formula & symmetry & case & functional & remark & result \\
\hline
bixbyite diindium trioxide & Ia-3 & Br_O, spin magnetic moments of 0 and 1 μB in charge states +3 and +2, respectively & HISS & a lower electronic state was found; the host also self-traps holes; such barriers missed their lab check, and real ones can be far lower & classical h⁺ capture barrier (CCD curve crossing, q_initial = +2) 0.35 eV; Marcus-theory energy barrier to hole capture, initial charge +2 0.25 eV \\
zinc-blende GaAs & F-43m & interstitial Mo, net spin 1 μB at charge +1 and 0 μB at charge 0 & DD-r2SCAN & from an extrapolated curve; such barriers missed their lab check, and real ones can be far lower & classical h⁺ capture barrier (CCD curve crossing, q_initial = 0) 0.89 eV \\
zinc-blende SiGe & F-43m & O_i–H_i center, ordered compound, not a random alloy, M_tot(q = 0) = 1 μB, M_tot(q = -1) = 0 μB & DD-r2SCAN & one charge is never the lowest (negative U); such barriers missed their lab check, and real ones can be far lower & classical electron-capture energy barrier from the crossing of the configuration-coordinate curves, initial charge 0 0.04 eV \\
beta-gallium sesquioxide & C2/m & H_i–Fe_Ga center, Ga site with O coordination number 6 and average bond distance 2.00 Å, supercell moment 4 μB for charge +2, 5 μB for charge +1 & DFT-r2SCAN & the pair isn't bound at some charges; the host also self-traps holes; from an extrapolated curve; such barriers missed their lab check, and real ones can be far lower & classical h⁺ capture barrier (CCD curve crossing, q_initial = +1) 0.17 eV; Marcus-theory energy barrier to hole capture, initial charge +1 0.18 eV \\
zinc-blende aluminium arsenide & - & Cr_Al, spin magnetic moments of 2 and 3 μB in charge states +1 and 0, respectively & DFT-HSE06 & may be a broken-symmetry spin state; from an extrapolated curve; such barriers missed their lab check, and real ones can be far lower & classical h⁺ capture barrier (CCD curve crossing, q_initial = 0) 0.04 eV \\
wurtzite gallium mononitride & - & Li_Ga–B_Ga center, net spin moment: 1 μB for charge +1, 0 μB for charge 0, metastable defect configuration for charge 0 & DFT-HSE06 & the same atoms are lower as another defect; such barriers missed their lab check, and real ones can be far lower & classical electron-capture energy barrier from the crossing of the configuration-coordinate curves, initial charge +1 0.12 eV; activation barrier for capture of an electron at charge +1, Marcus model 0.06 eV; Marcus-theory energy barrier to hole capture, initial charge 0 0.02 eV \\
CuAu-I ordered InGaAs2 & - & As_Ga, spin magnetic moments of 0 and 1 μB in charge states +2 and +1, respectively & DFT-r2SCAN & such barriers missed their lab check, and real ones can be far lower & classical electron-capture energy barrier from the crossing of the configuration-coordinate curves, initial charge +2 0.03 eV; activation barrier for capture of an electron at charge +2, Marcus model 0.03 eV; classical h⁺ capture barrier (CCD curve crossing, q_initial = +1) 0.03 eV; Marcus-theory energy barrier to hole capture, initial charge +1 0.03 eV \\
zinc-blende gallium monophosphide & F-43m & Ta_Ga, spin magnetic moments of 1 and 2 μB in charge states +1 and 0, respectively & HISS & from an extrapolated curve; such barriers missed their lab check, and real ones can be far lower & classical h⁺ capture barrier (CCD curve crossing, q_initial = 0) 1.45 eV \\
cubic Y2O3 & Ia-3 & Co on Y's site, on the Y site with 6 O neighbours at a mean 2.28 Å, net spin 5 μB at charge +3 and 6 μB at charge +2 & HISS & the same atoms are lower as another defect; may be a broken-symmetry spin state; the spin is unsure; a lower electronic state was found; the host also self-traps holes; such barriers missed their lab check, and real ones can be far lower & classical h⁺ capture barrier (CCD curve crossing, q_initial = +2) 0.06 eV; Marcus-theory energy barrier to hole capture, initial charge +2 0.06 eV \\
beta-trisilicon tetranitride & - & O_N–B_Si center, N site type: 3 × Si at mean 1.74 Å, spin polarization 1 μB at q = -1 and 0 μB at q = -2, metastable minimum used for q = -2 & HISS & one charge is never the lowest (negative U); the pair isn't bound at some charges; such barriers missed their lab check, and real ones can be far lower & classical electron-capture energy barrier from the crossing of the configuration-coordinate curves, initial charge -1 0.13 eV; activation barrier for capture of an electron at charge -1, Marcus model 0.14 eV \\
cassiterite (tin(IV) oxide) & - & v_Sn, net spin moment: 0 μB for charge 0, 1 μB for charge -1, metastable defect configuration for charge 0 & DFT-HSE06 & the same atoms are lower as another defect; one vibration describes it poorly; such barriers missed their lab check, and real ones can be far lower & classical electron-capture energy barrier from the crossing of the configuration-coordinate curves, initial charge 0 0.67 eV \\
cubic indium monophosphide & F-43m & In_P, spin magnetic moments of 0 and 1 μB in charge states +4 and +3, respectively & DD-r2SCAN & one charge is never the lowest (negative U); the carrier changes its orbital on the way; one vibration describes it poorly; from an extrapolated curve; such barriers missed their lab check, and real ones can be far lower & classical electron-capture energy barrier from the crossing of the configuration-coordinate curves, initial charge +4 0.25 eV \\